Simulation summary

| compound | symmetry | case | functional | remark | result |
|---|---|---|---|---|---|
| HfN8O4Zr7 | Imm2 | - | MACE-MPA-0+D3(BJ) (machine-learned potential) | - | G_VRH 19.49 GPa; Hill Young's modulus EH 55.83 GPa; highest Γ-point phonon frequency of the simulation cell 794.6 cm⁻¹; mixing enthalpy with respect to I4/mmm Hf2N2O and I4/mmm Zr2N2O -2.956 meV/atom; νH 0.432; longitudinal wave velocity of the polycrystalline aggregate 5.959 km/s |
| B2Os3U | P6/mmm | neutral uranium-on-osmium antisite, 36-atom supercell | r2SCAN | - | average DOS within approximately ±0.4 eV of the Fermi level 0.591 states/eV per atom; spin polarization P close to the Fermi level 37.29 %; net magnetic moment of the simulation cell (spin only) 7.764 μ_B; maximum atom-resolved spin moment 1.639 μ_B |
| CdHg3Se4 | I-42m | Ga substituting for Cd, 1 in 4 | LDA | doubtful: it includes the strain energy of another functional's geometry | substitution energy E_sub 0.16 eV |
| Co8In(001) slab | I4/mmm | 5.3 Å thick | HSE06 | - | calculated Eg 0.00 eV |
| 4H(a)-tantalum(IV) selenide | - | rhenium-for-tantalum substitution (site 3 of 3), 1 out of 12 | rVV10 | - | average DOS within approximately ±0.4 eV of the Fermi level 0.640 states/eV per atom |
| H6NiSr | R-3m | neutral strontium vacancy, 32-atom cell, chemical potentials of the pure elements | PET-OMat-S (machine-learned potential) | - | defect formation enthalpy ΔHf 6.19 eV |
| Ag16Bi3Ca4Sb | P-43m | - | r2SCAN | - | calculated Eg 0.00 eV |
| B4 magnesium monosulfide(11-20) slab | - | 10.1 Å thick | PBEsol | - | calculated minimum vertical band gap 3.378 eV |
| IrScTi(10-10) slab | P-62m | 3.8 Å thick | LDA | - | calculated Eg 0.00 eV |
| Hf2S2Se4Zr | P-3m1 | niobium-for-zirconium substitution, 1 out of 4 | rVV10 | doubtful | net magnetic moment of the simulation cell (spin only) 0.999 μ_B; maximum atom-resolved spin moment 0.513 μ_B |
| LuAu3 | Pmmn | (100) surface, 4.9 Å film | HSE06 | - | work function Φ 4.26 eV |
| PdAg5 | Cmmm | (010) surface, 12.0 Å film | EAM (force field) | - | E_surf 0.93 J m-2 |
| X1-gadolinium orthosilicate | - | gallium-for-silicon substitution, 1 out of 4 | PBEsol | - | net magnetic moment of the simulation cell (spin only) 55 μ_B; maximum atom-resolved spin moment 6.871 μ_B |
| InAuAs2 | C2/m | (010) surface, 5.5 Å film | rMS-RPBEl | - | work function Φ 3.73 eV |
| RhSi2Ti2 | P4/mbm | germanium-for-silicon substitution, 1 out of 12 | r2SCAN | - | substitution energy E_sub 0.56 eV |
| AlGaSc | P-6m2 | tantalum-for-scandium substitution, 1 out of 12 | LDA | doubtful: it includes the strain energy of another functional's geometry | substitution energy E_sub 1.80 eV |